compound	symmetry	functional	ΔH_mix relative to Co2B (I4/mcm) and Co2Al (I4/mcm) [meV per atom]
AlBCo4	I422	MACE-MPA-0 (machine-learned potential)	118.4